Calculated properties

| Formula | Functional | Reaction energy of the hop [eV] | Migration barrier Em [eV] |
|---|---|---|---|
| S hopping along Si¹⁺-O-Si³⁺ at a Si(110)/SiO2 interface, model C (across 27: Si-O-Si 143°) at -0.1% strain | PET-MAD (a learned potential) | 0.353 | 1.03 |